Computed values

PBE saddle and defect formation energies gives Al with 0.1% Y, 200 nm grains and Σ5(310) boundaries an activation energy of the metal in the covered boundary of 1.05 eV.
GGA-PBE predicts that Cu with 0.05% Nb, 200 nm grains and Σ5(100) twist boundaries has an activation energy of the metal in the covered boundary of 1.18 eV and a segregation energy of -0.712 eV.
GGA-PBE gives 90 nm-grained copper with Σ5(310) coincidence site lattice boundaries and an addition of 0.15% yttrium an activation energy of the metal in the covered boundary of 0.986 eV and a segregation energy of -2.18 eV.
VASP (PBEsol) with Borisov's relation gives polycrystalline Cu containing 0.072% B (grain size 200 nm, Σ5(100) twist boundaries) an activation energy of the metal in the covered boundary of 1.56 eV, a solute left in the grains of 0.036 at% and a segregation energy of -1.80 eV.
PBE saddle and defect formation energies gives 50 nm-grained aluminum with Σ5(310) coincidence site lattice boundaries and an addition of 0.3% calcium an activation energy of the metal in the covered boundary of 0.984 eV.
GGA-PBE predicts that 30 nm-grained copper with Σ5(310) coincidence site lattice boundaries and an addition of 0.5% zirconium has an activation energy of the metal in the covered boundary of 1.36 eV and a segregation energy of -1.80 eV.
VASP (PBEsol) with Borisov's relation gives polycrystalline Cu containing 0.11% Zr (grain size 120 nm, Σ5(100) twist boundaries) an activation energy of the metal in the covered boundary of 1.24 eV, a solute left in the grains of 0.051 at%, a segregation energy of -0.983 eV and a log10 of the lifetime in hours of 5.86.
GGA-PBE gives 30 nm-grained copper with Σ5(310) coincidence site lattice boundaries and an addition of 0.41% zirconium an activation energy of the metal in the covered boundary of 1.36 eV and a segregation energy of -1.80 eV.
PBE saddle and defect formation energies predicts that 60 nm-grained aluminum with Σ5(310) coincidence site lattice boundaries and an addition of 0.155% yttrium has an activation energy of the metal in the covered boundary of 1.05 eV.